According to DFT (r2SCAN), tetragonal Ta₂OsB₂ (P4/mnc) has a ΔEf of -0.7 eV/atom. According to DFT (r2SCAN), orthorhombic Nb₅Sn (Cmmm) has a ΔEf of -0.1 eV/atom. According to DFT (r2SCAN), triclinic Li₆Mn₂O₇ (P1̄) has a ΔEf of -2.2 eV/atom. At the DFT (r2SCAN) level, orthorhombic La₂CoO₄ (Cmce) shows a ΔEf of -2.9 eV/atom. At the hybrid DFT (HSE06) level, tetragonal ordered AlAs₀.₅P₀.₅ (P4̄m2) shows a ΔEf of -0.7 eV/atom. According to DFT (r2SCAN), hexagonal Ba₂NiSi₃ (P6̄2m) has a ΔEf of -0.6 eV/atom. In the lab, Y2S3 (P21/m) shows a formation enthalpy of -1180 kJ/mol (298 K). According to DFT (r2SCAN), orthorhombic Y₂S₃ (Fddd) has a ΔEf of -2.4 eV/atom. According to DFT (PBEsol), monoclinic Hf₂Cr₂C₃ (C2/m) has a ΔEf of -0.6 eV/atom. According to hybrid DFT (HSE06), orthorhombic Ca₂ZnSeS₂ (Cmc2₁) has a ΔEf of -1.7 eV/atom. According to r2SCAN+rVV10, tetragonal Zr₄ZnGa₁₀Al (P4mm) has a ΔEf of -0.5 eV/atom. At the DFT (r2SCAN) level, tetragonal Mg₃₀CdZnO₃₂ (P4/mmm) shows a ΔEf of -2.9 eV/atom. At the DFT (r2SCAN) level, hexagonal CsCa(CO₃)F (P6̄2m) shows a ΔEf of -2.6 eV/atom. According to DFT (r2SCAN), NiAs-type PtBi (P63/mmc) has a ΔEf of -0.3 eV/atom. At the DFT (r2SCAN) level, orthorhombic Ca₃Au₄Ga₇ (Immm) shows a ΔEf of -0.6 eV/atom. According to DFT (r2SCAN), orthorhombic GeIrTe (Pbca) has a ΔEf of -0.4 eV/atom. According to DFT (r2SCAN), LaCu5In (Pnnm) has a ΔEf of -0.2 eV/atom. According to DFT (r2SCAN), tetragonal Hf₂Zr₈NiSb₅ (I422) has a ΔEf of -0.7 eV/atom. According to r2SCAN+rVV10, monoclinic Mn₂TaSe₆ (C2/m) has a ΔEf of -0.7 eV/atom. According to r2SCAN+U, monoclinic CuMnO₂ (C2/m) has a ΔEf of -1.5 eV/atom. According to r2SCAN+rVV10, YAlSe3 (P21/c) has a ΔEf of -1.6 eV/atom. At the r2SCAN+rVV10 level, orthorhombic AsTe₅ (Cmmm) shows a ΔEf of 0.1 eV/atom. According to HSEsol, triclinic La₁₇MnSn₆O₃₆ (P1) has a ΔEf of -3.0 eV/atom. At the DFT (r2SCAN) level, Dy8In4Si7 (Amm2) (no spin) shows a ΔEf of -0.7 eV/atom. According to r2SCAN+rVV10, orthorhombic MgZn₂S₃ (Cmc2₁) has a ΔEf of -1.2 eV/atom.